PBEsol on r²SCAN geometries run on ruthenium monosilicide (RuSi) (Pm-3m), iridium impurity atoms dissolved, chemical-potential range limited by precipitation of the pure elements or by vacancies forming spontaneously, without other compounds as competing phases (remark: the same calculation in r2SCAN missed its lab check; this route is in doubt) finished: Ru-rich equilibrium activation enthalpy of diffusion via V_Ru, with its most stable site as the zero of energy = 5.39 eV, equilibrium activation energy Q for diffusion via Si vacancies in the Ru-rich limit, measured from its lowest-energy site = 3.93 eV, equilibrium activation energy Q for diffusion via Ru vacancies in the Si-rich limit, measured from its lowest-energy site = 4.47 eV, Si-rich equilibrium activation enthalpy of diffusion via V_Si, with its most stable site as the zero of energy = 6.69 eV